Calculated properties

r2SCAN+rVV10 run on monoclinic Pa3Au4Zn2 (C2/m, #12) finished: crystallographic density D_x = 14.84 g/cm^3, energy relative to competing phases = -21 meV atom⁻¹, E_coh per atom = 4.82 eV atom⁻¹, DOS(E_F) = 0.64 per eV per atom
r²SCAN run on monoclinic NaMgBO3 (C2/c, #15) finished: formation energy = -2.6 eV atom⁻¹